First-principles data

According to DFT-r2SCAN, a Va_Ga^{×} center in Ti3Pt2Ga (space group P4/mmm) (24-atom supercell, elemental reference states) has a formation energy of 2.83 eV.
At the DFT (LDA) level, a neutral I-on-Cl antisite in Y2H2ClI3 (space group P3m1) (32-atom cell, from the pure elements) (remark: doubtful: it includes the strain energy of another functional's geometry) shows a formation energy of 0.66 eV.
According to r²SCAN+D3(BJ), a neutral Al vacancy (site 3 of 3) in Sc3InAl3N7 (space group Cm) (42-atom cell, from the pure elements) has a formation energy of 8.31 eV.
According to DFT-PBEsol, a Va_N^{×} center (site 1 of 4) in TaNb7N4 (space group P3m1) (48-atom supercell, elemental reference states) has a formation energy of 3.54 eV.
At the PET-MAD-S 1.6+D3(BJ) (machine-learned potential) level, a neutral F interstitial in MgSnO2 (space group Aem2) (32-atom cell, from the pure elements) shows a formation energy of -2.49 eV.
At the vdW-DF3-opt1 level, a neutral Sc-on-Au antisite (site 1 of 2) in Sc5Au4In (space group P4/mmm) (40-atom cell, from the pure elements) (remark: doubtful: it includes the strain energy of another functional's geometry) shows a formation energy of 1.89 eV.
At the OFR2 level, a Hf_Nb^{×} center (site 1 of 3) in HfNb3WC5 (space group R3m) (40-atom supercell, elemental reference states) (remark: doubtful: it includes the strain energy of another functional's geometry) shows a formation energy of -1.24 eV.
According to DFT-PBEsol, a Va_Pd^{×} center (site 3 of 5) in Sc3NbPd12 (space group P4/mmm) (32-atom supercell, elemental reference states) has a formation energy of 2.14 eV.
According to DFT-HSE06, a C_i^{×} center in Sc3Se (space group P1) (supercell of 32 atoms, under scandium-rich conditions) (remark: doubtful: it includes the strain energy of another functional's geometry) has a formation energy of -0.57 eV.
At the DFT (LDA) level, a Np_Al^{×} center in NpAl2 (space group Fd-3m) (supercell of 24 atoms, under neptunium-rich conditions) (remark: doubtful) shows a formation energy of 0.57 eV.
At the N12 level, an In_Bi^{×} center in Ag4InBi (space group F-43m) (24-atom supercell, elemental reference states) (remark: doubtful) shows a formation energy of 0.31 eV.
At the DFT-PBEsol level, a Va_Pd^{×} center in CaPdIn5 (space group P4/mmm) (28-atom supercell, elemental reference states) shows a formation energy of 1.83 eV.
According to DFT-PBEsol, a Va_F^{×} center (site 3 of 3) in PdGaF6 (space group P-1) (32-atom supercell, elemental reference states) has a formation energy of 2.24 eV.
According to DFT-HSE06, an O_i^{×} center in Ca6Al2O (space group C2/m) (36-atom supercell, elemental reference states) (remark: doubtful: it includes the strain energy of another functional's geometry) has a formation energy of -6.28 eV.
According to DFT-HSE06, a Cu_i^{×} center in In3Ga2P5 (space group Imm2) (30-atom supercell, elemental reference states) (remark: doubtful: it includes the strain energy of another functional's geometry) has a formation energy of 2.11 eV.
According to rev-vdW-DF2, a Zn_Te^{×} center (site 3 of 3) in Zn4STe3 (space group R3m) (32-atom supercell, elemental reference states) (remark: doubtful: it includes the strain energy of another functional's geometry) has a formation energy of 2.93 eV.